Calculated properties

| crystal | symmetry | system | method | isomer shift range δ_max − δ_min over the ¹²¹Sb sites [mm/s] | ¹²¹Sb Mössbauer quadrupole coupling [mm/s] |
|---|---|---|---|---|---|
| Cu3SbSe4 | I-42m | element: Sb | r2SCAN+rVV10 | 0.00 | 0.19 |